Computed values

wurtzite AlN (space group P6$_{3}$mc), substitutional Pd on the Al site, charge +2, spin 1/2, about Cs symmetry, nucleus: Al with 4 N at 1.87 to 1.96 Å, 3.21 Å from the atom with the most spin, mean of 2 alike
functional: r2SCAN on HSE06 geometries
remark: the isotropic part lacks core polarization
²⁷Al isotropic hyperfine coupling constant: 4.68 MHz
²⁷Al anisotropic hyperfine constant b (A∥ = a + 2b): 0.73 MHz

HfZrO4 (space group Pc), Al on Hf's site next to interstitial H, polar orthorhombic phase, Hf and Zr in alternate (001) planes, charge +1, spin 1/2, about C1 symmetry, nucleus: Al with 6 O at 1.86 to 2.14 Å and 1 H at 2.13 Å, part of the defect, 2.14 Å from the atom with the most spin
functional: r2SCAN on HSE06 geometries
remark: a lower, rearranged state exists; the isotropic part lacks core polarization
²⁷Al isotropic hyperfine coupling constant: -12.5 MHz
²⁷Al anisotropic hyperfine constant b (A∥ = a + 2b): 0.81 MHz